[DD-r2SCAN] indium phosphide, Cu(In) center, net spin 2 μB at charge 0 and 1 μB at charge -1 (remark: such barriers missed their lab check, and real ones can be far lower): nonradiative hole capture barrier in the Marcus approximation, charge state -1 before capture = 0.16 eV